Simulation summary

We ran PBE+D3 on In4AlP2As3 [I-4m2] and found that its hole mass (harmonic mean over directions) is 0.090 m_e. When the point defect Y_Tl^{0} in antiperovskite TlY3C (periodic cell with 40 atoms) is calculated with DFT (PBEsol), the mean outward shift of the defect site's first shell of neighbours is 0.057 Å and the largest shift of a host atom is 0.057 Å. When AlScN2 [No. 166] is calculated with PET-MAD-S 1.6 (machine-learned potential), the volume is 9.7 Å³ per atom. When a (100)-oriented alpha-PbO2-type germania surface (film thickness 8.7 Å) is calculated with DFT (PBEsol), the electron affinity is 6.65 eV. In the lab, NaCl (Fm-3m) shows an ionisation energy of 8.54 eV (photoelectric threshold). When a (110)-oriented rock-salt NaCl surface [No. 225] (film thickness 8.1 Å) is calculated with DFT (PBE), the ionization potential is 6.36 eV. We ran PBE+D3(BJ) on a freestanding sheet of SnZrSe4 [No. 10] (layer count 2) and found that its calculated band gap is 0.00 eV. As measured, InGaP2 (phase not stated) has a band gap of 1.83 eV (p-type layer in tandem cell). When CuAu-ordered InGaP2 [P-4m2] is calculated with HSE06 hybrid DFT, the calculated band gap is 1.85 eV. When a neutral Ge vacancy in GeS2 [I-42d] (24-atom cell, Ge-rich) is calculated with PBE+D3(BJ), the formation energy is 3.04 eV. We ran DFT (PBE) on the point defect Mg_Al^{0} (4-fold site) in magnesium aluminum oxide (MgAl2O4) [No. 74] (periodic cell with 28 atoms) (remark: doubtful: the moment doesn't fit the electron count, so bands are partly filled on this k-mesh) and found that its net spin moment of the cell is 0.500 μB and its largest spin moment on one atom is 0.157 μB. We ran MACE-MPA-0 (machine-learned potential) on NiAuCu2In2 [P3m1] (remark: without LO-TO splitting) and found that its highest zone-center phonon frequency is 173 cm⁻¹. When the point defect In_Ge (site 6 of 13) in SnGe13Si2 [No. 156] (2.56% In doping) is calculated with DFT (PBE), the lattice constant a is 4.083 Å, the lattice constant c is 26.95 Å, the mean distance from the doped site to its 4 nearest neighbours is 2.618 Å and the change in volume per atom is 0.939 %. We ran optB86b-vdW on a (001)-oriented CaC2-type barium peroxide surface (film thickness 16.9 Å) and found that its ionization potential is 4.58 eV. We ran vdW-DF-C09 on a (100)-oriented surface of lithium iron arsenide (LiFeAs) [No. 129] (film thickness 3.8 Å) and found that its work function is 4.10 eV. When the (0001) surface of Ge [P63/mmc] (17.4 Å film) is calculated with DFT (PBEsol), the calculated band gap is 0.00 eV. We ran WC on Ga5PAs4 [No. 160] and found that its mean electron effective mass is 0.05 electron masses. When a (001)-oriented GaIn2 surface [No. 139] (film thickness 6.3 Å) is calculated with PET-OMAD-S (machine-learned potential), the surface energy is 0.43 J/m². We ran rVV10 on Pt3SnS4Se4 [No. 10] and found that its formation energy is -0.38 eV per atom. When a (10-10)-oriented InGa2N3 surface [No. 164] (film thickness 5.3 Å) is calculated with DFT-LDA (remark: doubtful: it includes the strain energy of another functional's geometry), the surface energy is 2.32 J/m². When a (10-10)-oriented alpha-PbMgNa2 surface (film thickness 4.5 Å) is calculated with TPSS, the ionization potential is 2.58 eV. Experiment gives ZrO2 (phase not stated) a density of 6.1 g/cm³ (ceramic, hot isostatically pressed). We ran DFT (PBEsol) on anatase-type zirconium dioxide [No. 141] and found that its lattice constant a is 4.000 Å, its lattice constant c is 10.65 Å, its density is 4.804 g/cm³, its mean distance to the nearest neighbour is 2.066 Å and its shortest distance between two atoms is 2.066 Å. We ran PET-MAD-S 1.6 (machine-learned potential) on the point defect Au_Cd in hcp cadmium metal [No. 194] (substitution level 1/36) and found that its substitution energy is -0.41 eV. We ran PBE+D3(BJ) on the point defect Ge_Sb in SbVS4 [No. 187] (substitution level 1/4) and found that its substitution energy is -0.32 eV. We ran DFT (PBE) on a (110)-oriented NiPtGe2 surface [No. 26] (film thickness 12.4 Å) and found that its surface energy is 1.00 J/m². We ran DFT (PBEsol) on LaFeGe3 [I4mm] and found that its density of states within about 0.2 eV of the Fermi level is 0.494 states/eV per atom.